Calculated properties

Task: estimate the r2SCAN shifted to the HSE06 gap result for Ag₃SbF₁₂ in P1̄.
Answer: calculated onset above band gap 0.22 eV, onset of direct absorption at 10 per μm 1.81 eV and efficiency of an ideal solar cell 0.5 μm thick by direct absorption 23.0 %

Q: What does r2SCAN+rVV10 shifted to the HSE06 gap give for PuEr₂Cs₃S₆ in C2/m (remark: 4f levels left out)?
A: The calculated onset above band gap is 0.45 eV, the onset of direct absorption at 10 per μm is 4.40 eV, the direct absorption at 589 nm is 0.00 per μm and the efficiency of an ideal solar cell 0.5 μm thick by direct absorption is 6.0 %.

Task: estimate the r2SCAN+U shifted to the HSE06 gap result for Mn₆MgBa₁₀O₂₄F₂ in P1.
Answer: calculated onset above band gap 0.34 eV, onset of direct absorption at 10 per μm 3.71 eV, direct absorption at 589 nm 0.00 per μm and efficiency of an ideal solar cell 0.5 μm thick by direct absorption 4.1 %

Task: estimate the r2SCAN shifted to the HSE06 gap result for Cu₃LaSe₃ in R3̄.
Answer: calculated onset above band gap 0.44 eV, onset of direct absorption at 10 per μm 2.49 eV, direct absorption at 589 nm 0.44 per μm and efficiency of an ideal solar cell 0.5 μm thick by direct absorption 15.2 %

Task: estimate the r2SCAN shifted to the HSE06 gap+SOC result for SnBi₂S₄ in Pnma.
Answer: calculated onset above band gap 0.21 eV, onset of direct absorption at 10 per μm 1.61 eV, direct absorption at 589 nm 33 per μm and efficiency of an ideal solar cell 0.5 μm thick by direct absorption 20.3 %

Task: estimate the r2SCAN+rVV10 shifted to the HSE06 gap result for HoPmNa₂Se₄ in P2/m (remark: 4f levels left out).
Answer: calculated onset above band gap 0.81 eV, onset of direct absorption at 10 per μm 3.48 eV, direct absorption at 589 nm 0.00 per μm and efficiency of an ideal solar cell 0.5 μm thick by direct absorption 2.7 %

Task: estimate the r2SCAN shifted to the HSE06 gap+SOC result for Ba8AuBi5 in I-4.
Answer: calculated onset above band gap 0.14 eV, onset of direct absorption at 10 per μm 1.08 eV, direct absorption at 589 nm 40 per μm and efficiency of an ideal solar cell 0.5 μm thick by direct absorption 16.9 %

Task: estimate the r2SCAN shifted to the HSE06 gap result for Zn₄RbAs₂P in P4/mmm.
Answer: calculated onset above band gap 1.26 eV, onset of direct absorption at 10 per μm 2.81 eV, direct absorption at 589 nm 2.5 per μm and efficiency of an ideal solar cell 0.5 μm thick by direct absorption 7.5 %